Q: What does r²SCAN shifted to the HSE06 gap give for orthorhombic Na2PdS2 (space group Cmc21, #36)?
A: The n∞ is 2.43, the optical permittivity ε_opt is 5.89, the RI at 589 nm is 2.70, the birefringence Δn at long wavelengths is 0.583, the Δn at 589 nm is 0.793 and the direct-transition absorption onset at α = 1 × 10⁴ cm⁻¹ is 2.61 eV.

Task: estimate the r²SCAN+rVV10 result for rhombohedral InIrSe3 (space group R-3, #148).
Answer: shortest Ir–Se distance 2.51 Å and shortest In–Se distance 2.71 Å

Q: What does r²SCAN give for NiAs-type CuSn?
A: The shear modulus is 41.8 GPa, the E-modulus is 109 GPa, the Poisson coefficient is 0.30, the crystal density is 8.14 g/cm3, the B is 89.6 GPa and the Ranganathan–Ostoja-Starzewski anisotropy index is 0.78.

Q: What does r²SCAN give for GaTiTaO6 (space group P42nm)?
A: The average atomic basin volume of gallium from Bader analysis is 7.0 Å³, the average atomic basin volume of titanium from Bader analysis is 6.8 Å³, the average atomic basin volume of tantalum from Bader analysis is 8.9 Å³ and the average atomic basin volume of oxygen from Bader analysis is 12.2 Å³.

Q: What does r²SCAN+SOC give for Cs3La2BiSe6 (space group C2/m)?
A: The r2SCAN band gap with spin-orbit coupling is 2.32 eV.

Task: estimate the HSE06 result for rhombohedral Sb2TeBr (space group R-3m, #166).
Answer: calculated minimum direct band gap 0.28 eV and calculated band gap with SOC 0.00 eV

Q: What does r²SCAN give for tetragonal ScZr4Zn (space group P4/mmm, #123)?
A: The Sc 3d PDOS per atom integrated over occupied states is 1.8, the band center ε_3d − EF of occupied Sc states is -1.05 eV, the Zr 4d PDOS per atom integrated over occupied states is 3.2, the band center ε_4d − EF of occupied Zr states is -1.45 eV, the Zn 3d PDOS per atom integrated over occupied states is 9.9 and the band center ε_3d − EF of occupied Zn states is -7.34 eV.

Q: What does r²SCAN+U give for monoclinic Li2VO2F2 (space group Cm, #8)?
A: The magnetization is 0.17 T.